Compound & Case & Functional & Remark & Dissociation energy for loss of one atom as an isolated adatom [eV] \\
\hline
Pd ad-cluster of 5 atoms on Rh(111) & lowest form found, unreacted with the surface & RPBE & the same calculation in r2SCAN+rVV10 missed its lab check; a larger cell may hold a lower, longer shape & 0.44 \\